Computed values

When a freestanding 1.3 nm thick membrane with (110) surface orientation, made of intermetallic Al3Sc (space group Pm-3m) (9 atomic layers, both faces Al-terminated, with 4.2 F atoms/nm² adsorbed in an ordered layer on the top face) is calculated with r2SCAN meta-GGA, the DOS at EF per conductor atom is 0.390 states/(eV atom).